| Formula | Symmetry | Case | Theory | Result |
|---|---|---|---|---|
| BaBrI | F-43m | on the lattice of BaClI | DFT-PBEsol | lowest zone-center optical phonon frequency (negative if imaginary) 90.72 1/cm |
| GeSi3O8 | C2/m | +1% biaxial strain in the (100) plane | DFT-PBE | average electron effective mass 0.42 m_e |
| ZrSn3S8 | - | 2D sheet, -1.2% biaxial strain in its plane | DFT-PBE | hole effective mass (harmonic mean over directions) 0.364 m_e; strain energy per atom 3.050 meV atom⁻¹; avg. in-plane σ_2D (tension > 0) -1.048 N/m |
| ScAlN2 | P3m1 | - | DFT-PBE | volume 13 Å3/atom |